First-principles data

With DFT-r2SCAN, we obtain for monoclinic Cs5IO6 [#12] a formation energy of -1.27 eV/atom. Calculations on tetragonal Hf2Co2Ag [#127] with DFT-r2SCAN yield an electrons per atom (filled shells, Hf 5d) of 3.2, a band centre from the Fermi level (filled shells, Hf 5d) of -2.41 eV, an electrons per atom (filled shells, Co 3d) of 7.8, a band centre from the Fermi level (filled shells, Co 3d) of -2.23 eV, an electrons per atom (filled shells, Ag 4d) of 9.7 and a band centre from the Fermi level (filled shells, Ag 4d) of -5.37 eV. With DFT-r2SCAN, we obtain for tetragonal La2Pt4GaSb3 [#115] an interband ε2 (0.5 eV) of 45, an interband ε2 (0.75 eV) of 26, an interband ε2 (1 eV) of 19, an interband ε2 (1.25 eV) of 14, an interband ε2 (1.5 eV) of 13 and an interband ε2 (2 eV) of 16. With DFT-r2SCAN, we obtain for Sc2RhAg [Fm-3m] an interband ε2 (3 eV) of 9.9 and an interband ε2 (5 eV) of 9.7. With DFT-r2SCAN, we obtain for orthorhombic Ni8Si2As [#71] an interband ε2 (0.5 eV) of 88, an interband ε2 (0.75 eV) of 66, an interband ε2 (1 eV) of 42, an interband ε2 (1.25 eV) of 38, an interband ε2 (1.5 eV) of 29 and an interband ε2 (2 eV) of 16. With DFT-HSE06, we obtain for cubic molybdenum trifluoride [#221] a theoretical least direct gap of 4.09 eV. Calculations on hexagonal Ta4ZnGaC2 [#187] with DFT-r2SCAN yield a theoretical band gap of 0.00 eV. With r2SCAN+rVV10, we obtain for monoclinic C5H9Br3O2 [#11] a formation energy of -0.24 eV/atom. With DFT-HSE06, we obtain for monoclinic ordered Mg0.8Zn0.2O [#12] a theoretical band gap of 5.40 eV. With DFT-r2SCAN, we obtain for tetragonal ErNi2P2 [#139] (remark: metallic, and in good metals electrons carry most of the heat) an electronic thermal conductivity by Wiedemann Franz at 300 K of 42 W/(m K), a bulk over shear modulus of 1.77, a longitudinal sound speed of 5.83 km/s, a transverse sound speed of 3.31 km/s, a mean sound speed of 3.67 km/s, a Debye temperature of 458 K and a minimum lattice thermal conductivity of 1.2 W/(m K). Calculations on TiMo5 [Cmmm] with DFT-r2SCAN yield an electrons per atom (filled shells, Ti 3d) of 2.8, a band centre from the Fermi level (filled shells, Ti 3d) of -1.60 eV, an electrons per atom (filled shells, Mo 4d) of 5.2 and a band centre from the Fermi level (filled shells, Mo 4d) of -2.51 eV. With r2SCAN+rVV10, we obtain for TlMgAuSe2 [P2/c] a field gradient Vzz (Tl) of 7.78 ×10²¹ V/m², a field gradient's asymmetry (Tl) of 0.62, a field gradient Vzz (Mg) of 1.62 ×10²¹ V/m², a field gradient's asymmetry (Mg) of 0.07, a quadrupole coupling size (Mg) of 7.78 MHz and a highest NQR line (Mg) of 2.33 MHz.